Computed values

| formula | space group | system | theory | a [Å] | unit-cell parameter b [Å] | cell parameter along the c axis [Å] | mean dopant–nearest-neighbour distance [Å] | atomic volume change ΔΩ/Ω_0 [%] |
|---|---|---|---|---|---|---|---|---|
| VP₂O₇ | C2/c, No. 15 | Nb on the vanadium site, 1/4 substitution | GGA-PBEsol | 15.43 | 4.099 | 9.719 | 1.739 | 0.304 |